First-principles data

When Li1 P1 Se2 [Cc] (biaxially strained by +2.4% in the (100) plane, cell otherwise fixed) is calculated with DFT (PBE), the calculated band gap is 1.09 eV.
We ran PBEsol0 on CdHgZn2S4 [P3m1] (+2.4% biaxial strain in the (0001) plane) and found that its calculated smallest direct gap is 2.168 eV.